Formula & Case & Method & Remark & A_iso(⁹⁵Mo) [MHz] & Anisotropic ⁹⁵Mo hyperfine constant b (A∥ = a + 2b) [MHz] \\
\hline
monoclinic gallia & substitutional Mo impurity at the Ga site (Mo_Ga), charge +2, spin 1/2, on the Ga site with 6 O at a mean 2.00 Å, about Cs symmetry, nucleus: Mo with 6 O at 1.90 to 2.09 Å, part of the defect and with the most spin & r2SCAN on HSE06 geometries & transition-metal guests' couplings missed their lab check; the orbital term is left out, and may be large & 67.3 & 31.9 \\